Simulation summary

crystal  space group  case  theory  remark  result
Sr2ZrTiO6  I4/m  (100) surface, 5.6 Å film  DFT-PBEsol  -  electron affinity 1.9 eV
indium telluride (In3Te)  P4/mmm, tetragonal  (1 1 0) surface plane, 5.6 Å thick layer  SevenNet-l3i5 (machine-learned potential)  -  surface energy 0.2 J/m2
intermetallic TiMo8(0 1 0) surface  C2/m, monoclinic  6.6 Å thick layer  DFT-r2SCAN  -  density of states within about 0.2 eV of the Fermi level 0.970 states/eV per atom
tantalum vanadium nitride (Ta16V2N9)  C2/m, monoclinic  middle dopant pair  DFT-r2SCAN  -  density of states within about 0.4 eV of the Fermi level 0.400 states/eV per atom; interaction energy of the pair (negative for attraction) -0.012 eV
intermetallic HfMoCr4  F-43m, cubic  Zr_Hf, sublattice concentration 1/4  DFT-r2SCAN  -  density of states within about 0.4 eV of the Fermi level 0.994 states/eV per atom
SrMgSn  Pnma  (001) surface, 13.1 Å film  PBEsol+D3(BJ)  doubtful: it includes the strain energy of another functional's geometry  surface energy 1.1 J/m2
calcium scandium selenide (CaScSe2)  R-3m, rhombohedral  (10-10) surface plane, 3.4 Å thick layer  DFT-HSE06  doubtful: it includes the strain energy of another functional's geometry  surface energy 0.9 J/m2
barium iridium platinum oxide (BaIrPtO6)  P312, trigonal  (11-20) surface plane, 7.9 Å thick layer  DFT-HSE06  -  mean distance to the nearest neighbour 1.944 Å; distance between the film's outermost nuclei 7.940 Å; shortest distance between two atoms 1.711 Å
intermetallic MnFe2Ni4Ga  Amm2, orthorhombic  -  DFT-HSE06  -  density of states within about 0.4 eV of the Fermi level 0.318 states/eV per atom; spin polarisation near the Fermi level -27.30 %; largest spin moment on one atom 3.944 μB
ordered Mg2Si0.25Sn0.75  -  film with its surfaces parallel to the (111) planes, thickness ≈ 12 Å  HISS+SOC  -  calculated band gap 0.7 eV
hafnium sulfide (Hf2S3)  C2/m, monoclinic  (0 1 0) surface plane, 10.6 Å thick layer  DFT-r2SCAN  -  density of states within about 0.2 eV of the Fermi level 0.436 states/eV per atom
barium lanthanum ruthenium germanide (BaLaRu2Ge2)  P4mm, tetragonal  Pt_Ru, sublattice concentration 1/8  MACE-MPA-0 (machine-learned potential)  -  substitution energy -0.7 eV